DFT results

PBE gives LaYN2 [R-3m] a net spin moment of 0.00 Bohr magnetons per atom.

r2SCAN+rVV10 gives NaGeCl3 [R3c] a volume of 27.9 A^3/atom.

r2SCAN+U+rVV10 predicts that CuMnBr4 [P2/c] has a volume of 25.5 A^3/atom.

r2SCAN+rVV10 predicts that Cu2CoCl6 [Pnnm] has a net spin moment of 0.56 Bohr magnetons per atom.

r2SCAN+U predicts that CuCrF6 [R-3] has a formation energy from the elements of -2.38 eV/atom.

r²SCAN predicts that K2V(CN2)2N [Cmm2] has a volume of 17.1 A^3/atom.

HSE06 predicts that SI2O6 [C2/c] has a theoretical band gap Eg of 3.08 eV.

r2SCAN+D4 predicts that Ag3PS3 [R3m] has a net spin moment of 0.00 Bohr magnetons per atom.

DD-r2SCANH with spin-orbit coupling gives dolomite-type SrSn(BO3)2 [R-3] a theoretical band gap Eg of 7.73 eV.

r2SCAN+rVV10 predicts that Rb2Tl8S5 [I422] has a shear modulus G of 11.7 GPa and a modulus of elasticity of 29.8 GPa.

r2SCAN+U predicts that manganese chromate (MnCrO4) [I4_1/a] has a maximum magnetic moment on an individual atom of 2.66 Bohr magnetons, a saturation magnetisation μ_0M_s of 1.04 T and an energy of the lowest non-ferromagnetic order relative to the ferromagnetic state of 16 meV per magnetic atom. In the lab, Mn0.5Cr0.5O2 (alloy, orthorhombically distorted rutile, CaCl2 type, Pnnm) shows a saturation moment per atom of 0.107 μB.

r2SCAN+U predicts that MgNiCo2O4 [C2/m] has a crystallographic density Dx of 5.82 g/cm^3 and an E_compound − E_competing phases of 5 meV atom⁻¹.